DFT results

| Compound | Symmetry | Case | Functional | Remark | Result |
|---|---|---|---|---|---|
| amorphous ternary oxide containing indium and zinc in a mole ratio of 5 to 1 | - | In atom (bonded to 6 O; 3.99 Å from the defect) at an O vacancy (charge 0; the missing O was bonded to 4 In; nearest metals In at 2.0 Å, In at 2.1 Å, In at 2.3 Å, In at 2.4 Å and In at 3.5 Å) | LAK on r²SCAN geometries | such values missed their lab check, which had only other elements; a learned potential made the glass; it may ionize in a larger cell | indium-115 quadrupolar coupling C_Q -139 MHz |
| aqueous-phase reaction [Hf(OH)2(H2O)6]²⁺ + C3H4O4 → [Hf(C3H2O4)(H2O)6]²⁺ + 2 H2O | - | ligand, in any protonation state: malonate | PBE0-D3(BJ)/SMD//B3LYP-D4 with no outer waters | not checked against measurements, and ωB97M-V/SMD's mean absolute error on binding constants is 8.1 log units | log K at 25 °C 7.2 |
| a-InGaZnO (In:Ga:Zn = 1:3:6) | - | Zn atom (bonded to 4 O at 1.91 to 2.02 Å), defect-free, melt-quenched sample 2 | HSE06 on r²SCAN geometries | such values missed their lab check; a learned potential made the glass | ⁶⁷Zn quadrupolar coupling constant C_Q -20.5 MHz |
| Si(110), with one H on each top Si atom | - | etch step (*Si)(*SiH)2SiF + HF(g) → (*SiH)2SiF2 + *SiH (HF breaking the Si-Si back bond), 1.25 nm² cell | transition-state theory on rev-vdW-DF2//r²SCAN+rVV10 | r2SCAN+rVV10 missed its lab check on barriers | log base 10 of the number of barrier crossings per second per open site from the gas at 25 °C and 1 Torr -20.4; log base 10 of the number of barrier crossings per second per open site from the gas at 250 °C and 1 Torr -10.3; log base 10 of the number of barrier crossings per second per open site from the gas at 600 °C and 1 Torr -4.8; log₁₀[k(25 °C)/s⁻¹] for reaction from the adsorbed complex -15.3; log₁₀[k(250 °C)/s⁻¹] for reaction from the adsorbed complex -3.6 |
| clean Si(001)-2x1, Ge top layer | - | reaction Sn (adatom) + Ge (top layer) → Sn (top layer) + Ge (adatom) (an adatom's exchange into the top layer), surface supercell of 2.36 nm² | HSE06-D3(BJ)//r²SCAN+rVV10 | not checked against measurements | Δ_rE 0.51 eV; ΔE_rxn, product at the best site found 0.19 eV |
| reduced-density amorphous InGaZnO4 (ρ = 5.53 g cm⁻³) | - | H atom (of a hydroxyl; nearest O at 0.974 and 2.03 Å; its O has Ga at 1.93 Å (which has 4 O), In at 2.22 Å (5 O)) at interstitial H (charge -1; as a hydroxyl; nearest metals In at 2.6 Å, Ga at 2.6 Å, Ga at 3.1 Å, In at 3.3 Å and Ga at 3.4 Å) | HSE06 on r²SCAN geometries | such values missed their lab check, which had only other elements; a learned potential made the glass; metals trap two of the electrons, and in HSE06 such forms are almost never as stable as charge +1 | C_Q(²H) 0.273 MHz; asymmetry parameter η of the electric field gradient tensor 0.08 |
| bare copper(111) | - | reaction RuCp2 → C10H9Ru* + H* (by C-H scission; RuCp2 = bis(cyclopentadienyl)ruthenium) at a full inhibitor layer of acetylacetone (enol) (bound by Hacac → C5H7O2* + ½ H2; 2.7 per nm²), 1.48 nm² periodic slab, gas held at 10 Pa | transition-state theory on optB88-vdW//r²SCAN+rVV10 | not checked against measurements; assumes that the H is carried off; the inhibitors move aside, over an unknown barrier; with estimated vibrations | log10 of net reaction events per site per second at 150 °C, disregarding competing reactions -11.0; log10 of net reaction events per site per second at 250 °C, disregarding competing reactions -8.8; log10 of net reaction events per site per second at 350 °C, disregarding competing reactions -7.3 |
| hydroxylated monoclinic ZrO2(-111) surface (4.5 bridging OH/nm²) | - | C atom (in C2F3O2; bonded to 2 O and C) of reacted CF3COOH (split into C2F3O2 (on Zr) and H (on O)), adsorption density 0.75 nm⁻² | HSE06 ΔSCF on r²SCAN+rVV10 geometries | its lab check passed, but had no case like this; other products may be lower; less sure, as electrons probably drifted into a level that the hole pulls down | C 1s XPS peak position on a binding-energy scale zeroed at the adsorbate-free surface's vacuum level and calibrated with one measured line 294.32 eV |
| Al(N(CH3)2)Br adsorbed on Al-terminated γ-TiAl(110) | - | - | rev-vdW-DF2 | - | net adsorbate charge (Bader partitioning of the electron density) -0.70 e; Δφ on adsorption at 1.37 nm² per adsorbate -0.07 eV; ω_max of the adsorbate (harmonic) 2986 1/cm |
| gas-phase dissociative ionization e⁻ + GaMe(AsH3) → Ga(AsH3) + CH3⁺ + 2 e⁻ | - | - | B2GP-PLYP-D3(BJ)//ωB97X-D3(BJ) | not checked against measurements | thermochemical onset at 0 K 12.34 eV |
| reactant complex of the gas-phase reaction Al(CH3CH(CH3)O)(CH3)2 + Si(OCH3)(OSiH3)3 → Al(CH3O)(CH3)2 + Si(OSiH3)3(OCH(CH3)2) | - | singlet; second reactant: a molecular model of a methoxy group; surface modeled: silica | r²SCAN-D4//ωB97X-D3(BJ) | not checked against measurements | H_rel (298 K, separated reactants as zero) -97.1 kJ mol⁻¹ |
| amorphous ternary oxide containing indium and zinc in a mole ratio of 2 to 1 | - | Zn atom (bonded to 5 O; to 4 O without the defect; 2.47 Å from the defect) at interstitial H (charge -1; as a hydroxyl; nearest metals Zn at 2.5 Å, Zn at 2.6 Å, In at 2.6 Å, In at 2.6 Å and In at 2.8 Å) | r2SCAN | such values missed their lab check; a learned potential made the glass; it may ionize in a larger cell; metals trap two of the electrons, and in HSE06 such forms are almost never as stable as charge +1; includes a lasting rearrangement of the glass | ⁶⁷Zn quadrupolar coupling constant C_Q 16.4 MHz; asymmetry parameter η of the electric field gradient tensor 0.50 |
| Li/B co-substituted wurtzite ZnO with cation-site fractions of 16.7% Li and 16.7% B | - | zero stress, single Zn32Li8B8O48 SQS, monodomain state | r2SCAN | not checked against measurements | stiffness coefficient C11 160 GPa; stiffness coefficient C12 80 GPa; stiffness coefficient C13 73 GPa; stiffness coefficient C33 150 GPa; stiffness coefficient C44 38 GPa |
| monoclinic HfO2 | P21/c | Ta on Hf's site, net spin 1 μB at charge 0 and 2 μB at charge -1 | HISS | such values missed their lab check | lattice relaxation energy in charge state 0, starting from the relaxed structure of charge state -1 0.94 eV; Huang–Rhys S of the final charge state 0 after a vertical transition at the geometry of charge state -1 17; energy of the effective phonon mode at charge 0, 1D configuration coordinate for the 0/-1 transition 50 meV; lattice relaxation energy in charge state -1, starting from the relaxed structure of charge state 0 0.88 eV; Huang–Rhys S of the final charge state -1 after a vertical transition at the geometry of charge state 0 16; energy of the effective phonon mode at charge -1, 1D configuration coordinate for the 0/-1 transition 48 meV |
| zinc-blende InP | - | La incorporated on the In sublattice, 1 × 10²⁰ neutral defects per cubic centimeter | PBEsol (partly with r²SCAN force constants) + T-matrix and Boltzmann transport | the same calculation in r2SCAN missed its lab check; from a small supercell, whose images affect the defect strongly | lattice thermal conductivity κ_L at 300 K for a boundary mean free path of 20 nm 3.38 W m-1 K-1; lattice thermal conductivity κ_L at 300 K for a boundary mean free path of 100 nm 6.56 W m-1 K-1; lattice thermal conductivity κ_L at 300 K for a boundary mean free path of 1000 nm 10.6 W m-1 K-1 |
| a-InGaZnO (In:Ga:Zn = 5:1:3) | - | O atom (bonded to 2 In and 2 Zn; 2.98 Å from the defect) at an O vacancy (charge 0; the missing O was bonded to 1 Ga and 2 Zn; nearest metals Ga at 1.6 Å, Zn at 1.7 Å, Zn at 1.8 Å, In at 3.0 Å and Ga at 3.4 Å) | r2SCAN | such values missed their lab check; a learned potential made the glass | ¹⁷O quadrupole coupling C_Q (eQV_zz/h) 2.49 MHz; asymmetry parameter η of the electric field gradient tensor 0.62 |
| clean (110) surface of RuAl | - | C atom (in C6H18N3Si; bonded to 3 H and N; one of 6 alike) of reacted SiH(NMe2)3 (split into C6H18N3Si (on Ru) and H (on Ru)), adsorption density 1.00 nm⁻² | PBEsol ΔSCF on r²SCAN+rVV10 geometries | its lab check passed, but had no case like this; other products may be lower; the hole is probably overscreened in this small cell; a charge-transfer final state, so the main line may lie higher | C 1s core-level binding energy (CLBE, Fermi-level reference, aligned to one measured peak) 285.85 eV |
| gas-phase reaction Ti(OMe)4 + H2 → TiH(OMe)3 + MeOH | - | - | transition-state theory on r²SCAN-D4//PBE0-D3(BJ) | not checked against measurements; the saddle lies below the separated products | log10 of the pseudo-first-order rate constant in s⁻¹ at 100 Pa of co-reactant and 200 °C -10.6; log10 of the pseudo-first-order rate constant in s⁻¹ at 100 Pa of co-reactant and 300 °C -8.1; log10 of the pseudo-first-order rate constant in s⁻¹ at 100 Pa of co-reactant and 400 °C -6.2 |
| the reaction Al(CH3)I* → AlI* + CH3* on Mo(111) | - | - | RPBE//rev-vdW-DF2 | this method puts whole depositions too far uphill | reaction energy for separately adsorbed reactants and products -0.02 eV |
| gas-phase dissociation SiH2(SiMe3)⁺ → SiH(SiMe3) + H⁺ | - | - | ωB97M-V//ωB97X-D3(BJ) | not checked against measurements | dissociation energy at 0 K 9.54 eV |
| chlorine at the coincidence-lattice interface between the (001) faces of Mo and TiN | - | one solute atom per 0.79 nm², with TiN strained -0.7% and -0.7% to fit a 8:9 surface-cell match at 45° rotation | PBEsol | the same calculation in r2SCAN missed its lab check; an idealized interface, with no sites tried inside the TiN | Rice-Wang change in work of separation per solute atom, solute on the TiN fracture surface (negative if embrittling) -2.27 eV |
| the gas-phase dissociative electron attachment e⁻ + AlH2Et → AlHEt⁻ + H | - | - | B2GP-PLYP-D3(BJ)//ωB97X-D3(BJ) | not checked against measurements | thermochemical onset at 0 K 2.63 eV |
| Li/Nb co-substituted wurtzite GaN with cation-site fractions of 4.17% Li and 4.17% Nb | - | zero stress, single Ga44Li2Nb2N48 SQS, monodomain state | HSE06 | not checked against measurements | piezoelectric coefficient e33 0.84 C/m2; piezoelectric coefficient e31 -0.38 C/m2; piezoelectric coefficient e15 -0.26 C/m2; clamped-film piezoelectric coefficient e31,f -0.60 C/m2 |
| Co | P63/mmc | cleavage through a sheet of interstitial C in the (0001) plane, 4.78 C per nm² or 1 per 4 primitive cells of the plane, neutral cell, cut between atomic planes 1.98 Å apart | PBEsol | - | maximum local magnetic moment at a rigid opening of 0.25 Å 1.77 Bohr magnetons; maximum local magnetic moment at a rigid opening of 0.45 Å 1.79 Bohr magnetons; maximum local magnetic moment at a rigid opening of 0.53 Å 1.80 Bohr magnetons; maximum local magnetic moment at a rigid opening of 0.65 Å 1.81 Bohr magnetons; maximum local magnetic moment at a rigid opening of 0.9 Å 1.82 Bohr magnetons; maximum local magnetic moment at a rigid opening of 1.4 Å 1.85 Bohr magnetons |